Computed values

4H-silicon carbide, P–C complex (P_Si–C_i), 4H polytype, charge 0, spin 1/2, on the hexagonal site of Si, about Cs symmetry, nucleus: C with 1 P at 1.80 Å and 3 Si at 1.88 to 1.93 Å, 2.84 Å from the atom with the most spin, mean of 2 alike | r2SCAN on HSE06 geometries (remark: in a test radical the isotropic part was over 25% off the all-electron value) | A_iso(¹³C) 34.3 MHz | ¹³C anisotropic hyperfine parameter b (A∥ = a + 2b) 3.10 MHz